| Crystal | Case | Method | Interatomic distance d_Si–Si from the defect Si, averaged over 4 adjacent Si atoms (single-k-point calculation, 64-site supercell) [angstrom] |
|---|---|---|---|
| diamond cubic Si | Ge-Si pair (Ge_Si–Si_i), charge +2, C2v symmetry | RPBE at r2SCAN's lattice | 2.469 |